## Sr-Ag-Ga compound Sr₃AgGa in Cmcm, #63
r2SCAN+rVV10 results
atomic volume: 34 Å3/atom

## Ta-Ni-Sn compound Ta₆NiSn₂ in P6̄2m, #189
DFT-r2SCAN results
atomic volume: 18 Å3/atom

## Eu₂ScMoO₆ (europium scandium molybdenum oxide) in P2₁/c, #14
r2SCAN+U results
atomic volume: 13 Å3/atom

## Rb3Cd2PdF9 in P-3m1
DFT-r2SCAN results
atomic volume: 17 Å3/atom

## Zr-Ti-Zn compound ZrTi₄Zn in P4/mmm, #123
DFT-r2SCAN results
atomic volume: 18 Å3/atom

## Li₆FeVC₂O₁₄P₂ in Pm, #6
r2SCAN+U results
atomic volume: 10 Å3/atom

## VAgOF₄ in P2₁/c, #14
DFT-r2SCAN results
atomic volume: 13 Å3/atom

## CaNiAlSi2 in I-4m2
DFT-r2SCAN results
atomic volume: 16 Å3/atom